{"compound": "amorphous In-Zn oxide (In:Zn = 1:1)", "system": "O atom (bonded to 2 In and 2 Zn; 2.82 Å from the defect) at an O vacancy (charge 0; the missing O was bonded to 1 In and 3 Zn; nearest metals In at 1.5 Å, Zn at 1.9 Å, Zn at 2.2 Å, Zn at 2.9 Å and Zn at 3.3 Å)", "method": "HSE06 on r2SCAN geometries", "remark": "such values missed their lab check; a learned potential made the glass", "¹⁷O NMR quadrupolar coupling parameter C_Q [MHz]": -1.26}